DFT results

HSE06 hybrid DFT gives O-site Se in IGZO in P2/m (cation-ordered structure, O site coordinated by 2 Ga + 2 Zn, average distance 2.03 Å, total magnetic moment 1 μB for q = +1 and 0 μB for q = 0, metastable configuration for q = 0) (remark: one charge is never the lowest (negative U)) a mass-weighted displacement ΔQ between the charge states (+1/0) of 2.66 amu^½ Å and a largest displacement of an atom between the charge states (+1/0) of 0.21 Å.